First-principles data

DFT-r2SCAN run on orthorhombic La3Al2 in Imm2, #44, (013)-oriented surface finished: γ_surf = 0.94 J m⁻²
r2SCAN+rVV10 run on tetragonal MgGeP2 in I-42d, #122, (001)-oriented surface finished: γ_surf = 1.08 J m⁻²
DFT-r2SCAN run on V2P in Pnma, (101) surface finished: γ_surf = 2.17 J m⁻²
DFT-r2SCAN run on tetragonal NbSiO4 in I41/amd, #141, (100)-oriented surface finished: γ_surf = 0.85 J m⁻²
r2SCAN+rVV10 run on monoclinic Hf2NiAs in P21/m, #11, (012)-oriented surface, nonmagnetic calculation finished: γ_surf = 1.85 J m⁻²
r2SCAN+rVV10 run on tetragonal ordered Mg0.25Hg0.25Cd0.5Se in I-42m, #121, (110)-oriented surface finished: γ_surf = 0.47 J m⁻²
r2SCAN+rVV10 run on orthorhombic In5Te3 in Cmcm, #63, (110)-oriented surface (remark: perhaps lowered by a distortion) finished: γ_surf = 0.35 J m⁻²
DFT-r2SCAN run on monoclinic Mn2Fe3 in C2/c, #15, (010)-oriented surface finished: γ_surf = 2.04 J m⁻²
DFT-r2SCAN run on γ''-NbNi3, (111)-oriented surface, nonmagnetic calculation finished: γ_surf = 2.67 J m⁻²
DFT-r2SCAN run on orthorhombic DyFe5B2 in Immm, #71, (103)-oriented surface finished: γ_surf = 2.30 J m⁻²
r2SCAN+rVV10 run on monoclinic Cu2ZnIn2S5 in Cm, #8, (312)-oriented surface finished: γ_surf = 0.67 J m⁻²
r2SCAN+rVV10 run on Nb3SiC in Cmcm, (131) surface finished: γ_surf = 2.69 J m⁻²
DFT-r2SCAN run on orthorhombic Hf2Zn3 in Cmcm, #63, (131)-oriented surface finished: γ_surf = 1.67 J m⁻²
DFT-r2SCAN run on Ca3Ta2O8 in I41/a, (121) surface finished: γ_surf = 0.84 J m⁻²
DFT-r2SCAN run on monoclinic Sr2InNbO6 in P21/c, #14, (11-3)-oriented surface (remark: perhaps lowered by a distortion) finished: γ_surf = 1.26 J m⁻²
DFT-r2SCAN run on tetragonal CuHg2BS4 in I-4, #82, (102)-oriented surface finished: γ_surf = 0.29 J m⁻²